Calculated properties

## a regular Zn atom (as a self-trapping site) near the interface of amorphous HfO2 on amorphous InGaZn4O7, 6.8 Å into the amorphous InGaZn4O7 from interface 1, at a site bonded to 4 O
HISS results
remark: one site in one model; shallow levels aren't counted
stable charge across the gap of amorphous InGaZn4O7: 0.00 e

## aluminum on the zinc site near the interface of a-Al₂O₃ on a-InGaZn₄O₇, interface 2, depth 1.5 Å into a-InGaZn₄O₇, 4 oxygen neighbors
HISS results
remark: one site in one model; shallow levels aren't counted
stable charge across the gap of amorphous InGaZn4O7: 1 e